Simulation summary

r²SCAN+rVV10 predicts that asymmetric-dimer Si0.5Ge0.5(100)-p(2×2) dosed from the pristine state to 4.9 adsorbed Cl per nm² (1.23 nm² slab cell) (remark: from a provisional projection; one random arrangement of the alloy) has a mean ICOHP of the intact back bonds to Ge, Si before the modification (surface Ge bonded to 1 Cl of the added atoms) of -4.74 eV and a mean ICOHP of the intact back bonds to Ge, Si after the modification (surface Ge bonded to 1 Cl of the added atoms) of -5.06 eV.